Calculated properties

Within r²SCAN on HSE06 geometries, Y-site Cu in bixbyite Y2O3 (charge +1, spin 1/2, on the Y site with 6 O at a mean 2.28 Å, about C1 symmetry, nucleus: Y with 6 O at 2.21 to 2.37 Å, 2.37 Å from the atom with the most spin) (remark: hardly checked against measurements for such a metal; the isotropic part lacks core polarization) is found to have a ⁸⁹Y isotropic hyperfine coupling constant of 5.27 MHz and an anisotropic ⁸⁹Y hyperfine parameter b (A∥ = a + 2b) of 0.21 MHz. A defect pair of Hf-site Y and O-site F in ZrHfO4 (Pc, no. 7) (polar orthorhombic phase, Hf and Zr in alternate (001) planes, charge -1, spin 1/2, on the O site with 1 Hf and 2 Zr at a mean 2.11 Å, about C1 symmetry, nucleus: Y with 7 O at 2.15 to 3.00 Å and 1 F at 2.32 Å, part of the defect, 3.9 Å from the atom with the most spin) was studied in HSE06 (remark: hardly checked against measurements for such a metal; this charge is never the stable one; the isotropic part lacks core polarization), where its ⁸⁹Y isotropic hyperfine coupling constant equals -0.01 MHz and its anisotropic ⁸⁹Y hyperfine parameter b (A∥ = a + 2b) equals -0.07 MHz. A defect pair of Zr-site Y and O-site N in monoclinic ZrO2 (charge +1, spin 1/2, on the O site with 3 Zr at a mean 2.09 Å, about C1 symmetry, nucleus: Y with 6 O at 2.17 to 2.32 Å and 1 N at 3.02 Å, part of the defect, 3.02 Å from the atom with the most spin) was studied in DD-PBE0 on HSE06 geometries (remark: the isotropic part lacks core polarization), where its ⁸⁹Y isotropic hyperfine coupling constant equals 0.07 MHz and its anisotropic ⁸⁹Y hyperfine parameter b (A∥ = a + 2b) equals -0.09 MHz.